Formula, Symmetry, System, Theory, Remark, Result
reactant complex of the gas-phase reaction HfCp2Cl2 + SiH(OSiH3)3 → HfHCpCl2 + Si(OSiH3)3(cyclo[CHCHCHCHCH]), -, singlet; second reactant: a molecular model of a hydride; surface modeled: silica, ωB97X-D3(BJ), -, "entropy with respect to the infinitely separated reactants (298 K, 1 bar) -183.9 J/(mol K); Hirshfeld charge of the first reactant fragment 0.12 e"
zinc-blende SiGe, F-43m, "Hg on Si's site, an ordered alloy, charge 0, spin 1, about C3v symmetry, nucleus: Si with 4 Ge at 2.39 to 2.41 Å, 2.39 Å from the atom with the most spin, mean of 6 alike", DD-PBE0 on HSE06 geometries, the ground state is unsure; the isotropic part lacks core polarization, ²⁹Si a_iso -1.47 MHz; anisotropic part b of the silicon-29 hyperfine interaction (where A∥ = a + 2b) -1.87 MHz